Computed values

r²SCAN predicts that YSc2MgIn4 (#166) has a hyperbolic window width of 0.00 eV and an average interband contribution to Im(ε) in the 800–2500 nm range of 39. r²SCAN gives Y3PdCu2 (#123) a hyperbolic window width of 0.00 eV and an average interband contribution to Im(ε) in the 800–2500 nm range of 27. r²SCAN gives FeCuZn2 (#166) a hyperbolic window width of 0.00 eV and an average interband contribution to Im(ε) in the 800–2500 nm range of 55. r²SCAN+rVV10 predicts that TaWSe4 (#187) has a hyperbolic window width of 0.17 eV and an average interband contribution to Im(ε) in the 800–2500 nm range of 1.9. r²SCAN predicts that Ca2Ir4Ga3Al (#115) has a hyperbolic window width of 0.00 eV and an average interband contribution to Im(ε) in the 800–2500 nm range of 36. r²SCAN predicts that Ta5Au (#65) has a hyperbolic window width of 0.00 eV and an average interband contribution to Im(ε) in the 800–2500 nm range of 50. r²SCAN gives Ca2PdPt3Si4 (#115) a hyperbolic window width of 0.07 eV and an average interband contribution to Im(ε) in the 800–2500 nm range of 45. r²SCAN predicts that La2TiPd3Ge4 (#115) has a hyperbolic window width of 0.00 eV and an average interband contribution to Im(ε) in the 800–2500 nm range of 28. r²SCAN predicts that Cu2AuGe4 (#12) has a hyperbolic window width of 0.00 eV and an average interband contribution to Im(ε) in the 800–2500 nm range of 47. r²SCAN predicts that ScHfZn (#107) has a hyperbolic window width of 0.00 eV and an average interband contribution to Im(ε) in the 800–2500 nm range of 36. r²SCAN+rVV10 gives SrCa3Ni (#31) a hyperbolic window width of 0.00 eV and an average interband contribution to Im(ε) in the 800–2500 nm range of 35. r²SCAN gives Sc3TaRh12 (#123) a hyperbolic window width of 0.00 eV and an average interband contribution to Im(ε) in the 800–2500 nm range of 57.